Computed values

Formula  Symmetry  Method  Remark  Formation energy [eV per atom]
Sc₂ZrNiCu₂Ga₃  Cm, #8  r2SCAN meta-GGA  -  -0.58
C₃H₉Br₂IS  C2/c, #15  AM05  doubtful: it includes the strain energy of another functional's geometry  -0.24
Gd₃SnS  Pm-3m, #221  MACE-MPA-0 (machine-learned potential)  -  -1.01
Nb3SiC  Cmcm  MS1  doubtful: it includes the strain energy of another functional's geometry  -0.61